First-principles data

Within LAK on r2SCAN geometries, Ge (Fd-3m) doped with 0.781 at.% substitutional O (3.4×10²⁰ cm⁻³) (periodic array of neutral dopants, at the undoped r2SCAN lattice, site symmetry mm2, no spin-orbit coupling, conduction band edge taken at L) (remark: not checked against measurements; another form is close in energy, and other methods may prefer it; its carriers are neither clearly free nor bound) is found to have a shift on doping of the fourth-lowest level into which the valence band edge splits of 0.431 eV and a spectral weight of the fourth-lowest level into which the valence band edge splits of 11 %.